First-principles data

With r2SCAN, we obtain for the recoil ejection of B from the surface of free monolayer of h-BN (4.06 nm² cell at 0 K, topmost B with 3 B-N bonds to the surface, kick at 50° from the outward normal and a random open azimuth) an average B-N bond length to the surface before the kick of 1.44 Å, a q$_{Bader}$ of the kicked B (before the kick) of 2.22 e and an average QTAIM charge of the N atoms directly bonded to it before the impulse of -2.22 e.